Calculated properties

HISS predicts that substitutional C on an O site near the amorphous HfO2/amorphous In3GaZn2O8 interface (z = 2.5 Å into amorphous In3GaZn2O8, with z = 0 at interface 1) (remark: one site in one model; a metastable level in HSE06; the glass itself may hold the carrier; includes a wider rearrangement of the stack; its depth differs with its charge; the same calculation in HSE06 missed its lab check) has an ε(+3/+2) − E_VBM, a-In3GaZn2O8 of 2.39 eV.